DFT results

Calculations on gaseous RhBr(CO)2⁺ (doublet, cation of: bromodicarbonylrhodium) with ωB97X-D3(BJ) yield a stockholder (Hirshfeld) charge on Rh of 0.56 e, a stockholder (Hirshfeld) charge on Br of 0.04 e, a lowest carbonyl ligand Hirshfeld charge q(CO) of 0.20 e, a highest sum of the C and O Hirshfeld charges within one carbonyl ligand of 0.21 e, an unpaired spin population on rhodium from Hirshfeld analysis of 0.74 and an unpaired spin population on bromine from Hirshfeld analysis of 0.24.